PbLa3O6 [R-3] | r²SCAN shifted to the HSE06 gap | refractive index at long wavelengths 2.06 | electronic permittivity 4.25 | refractive index at 589 nm 2.13 | birefringence at long wavelengths 0.014 | birefringence at 589 nm 0.022 | Abbe number 21
Ga2Cs2Sb2O7 [P-3m1] | r²SCAN shifted to the HSE06 gap | refractive index at long wavelengths 1.79 | electronic permittivity 3.19 | refractive index at 589 nm 1.83 | birefringence at long wavelengths 0.051 | birefringence at 589 nm 0.062 | Abbe number 27
C34H26Co2N8O10 [P-1] | r²SCAN+rVV10 shifted to the HSE06 gap | refractive index at long wavelengths 1.72 | electronic permittivity 2.95 | refractive index at 589 nm 1.75 | birefringence at long wavelengths 0.277 | birefringence at 589 nm 0.302 | Abbe number 26
CrScCu2O4 [P-3m1] | r²SCAN+U shifted to the HSE06 gap | refractive index at long wavelengths 2.29 | electronic permittivity 5.23 | refractive index at 589 nm 2.41 | birefringence at long wavelengths 0.179 | birefringence at 589 nm 0.227 | Abbe number 14
rhombohedral CrBr3 | r²SCAN+U+rVV10 shifted to the HSE06 gap | refractive index at long wavelengths 2.18 | electronic permittivity 4.76 | refractive index at 589 nm 2.32 | birefringence at long wavelengths 0.088 | birefringence at 589 nm 0.115 | Abbe number 9.6
Na3Si3N5 [P-1] | r²SCAN shifted to the HSE06 gap | refractive index at long wavelengths 1.87 | electronic permittivity 3.48 | refractive index at 589 nm 1.90 | birefringence at long wavelengths 0.058 | birefringence at 589 nm 0.061 | Abbe number 39
C5H5N5 [P21/c] | r²SCAN+rVV10 shifted to the HSE06 gap | refractive index at long wavelengths 1.76 | electronic permittivity 3.11 | refractive index at 589 nm 1.80 | birefringence at long wavelengths 0.288 | birefringence at 589 nm 0.308 | Abbe number 33
Rb2Tl3PuO6 [C2/m] | r²SCAN shifted to the HSE06 gap | refractive index at long wavelengths 2.24 | electronic permittivity 5.03 | refractive index at 589 nm 2.42 | birefringence at long wavelengths 0.092 | birefringence at 589 nm 0.111 | onset of direct absorption at 1 per μm 2.49 eV
RbAgYCl6 [C2] | r²SCAN+rVV10 shifted to the HSE06 gap | refractive index at long wavelengths 1.79 | electronic permittivity 3.21 | refractive index at 589 nm 1.87 | birefringence at long wavelengths 0.217 | birefringence at 589 nm 0.481 | onset of direct absorption at 1 per μm 1.73 eV
Lu2S3 [R-3c] | r²SCAN shifted to the HSE06 gap | refractive index at long wavelengths 2.38 | electronic permittivity 5.66 | refractive index at 589 nm 2.49 | birefringence at long wavelengths 0.024 | birefringence at 589 nm 0.028 | Abbe number 16
DyPm2K3S6 [C2/m] | r²SCAN+rVV10 shifted to the HSE06 gap | refractive index at long wavelengths 2.17 | electronic permittivity 4.70 | refractive index at 589 nm 2.27 | birefringence at long wavelengths 0.114 | birefringence at 589 nm 0.144 | Abbe number 14
NpTlLiBr5 [C2/c] | r²SCAN+rVV10 shifted to the HSE06 gap | refractive index at long wavelengths 1.83 | electronic permittivity 3.36 | refractive index at 589 nm 1.87 | birefringence at long wavelengths 0.057 | birefringence at 589 nm 0.060 | Abbe number 30
RbCs2As [P63/mmc] | r²SCAN+rVV10 shifted to the HSE06 gap | refractive index at long wavelengths 2.67 | electronic permittivity 7.14 | refractive index at 589 nm 2.35 | birefringence at long wavelengths 0.048 | birefringence at 589 nm 0.534 | onset of direct absorption at 1 per μm 0.88 eV
Np3ZnRb2O12 [C2/m] | r²SCAN shifted to the HSE06 gap | refractive index at long wavelengths 2.00 | electronic permittivity 4.00 | refractive index at 589 nm 2.07 | birefringence at long wavelengths 0.039 | birefringence at 589 nm 0.072 | Abbe number 18
cubic perovskite CoCaH3 | r²SCAN shifted to the HSE06 gap | refractive index at long wavelengths 2.41 | electronic permittivity 5.81 | refractive index at 589 nm 2.53 | Abbe number 16 | onset of direct absorption at 1 per μm 3.75 eV | theoretical onset above band gap 0.08 eV
ZrAgF5 [Immm] | r²SCAN shifted to the HSE06 gap | refractive index at long wavelengths 1.50 | electronic permittivity 2.24 | refractive index at 589 nm 1.51 | birefringence at long wavelengths 0.061 | birefringence at 589 nm 0.066 | Abbe number 56